Ir7Sn (Fm-3m) by OFR2 -> near-Fermi-level density of states (DOS, window half-width ≈ 0.2 eV) 0.796 states/eV per atom
Zn4O3Te (I-42m) by SG4 (remark: doubtful: the gap is so narrow that the bands may be crossed or inverted) -> theoretical band gap E_g 0.1 eV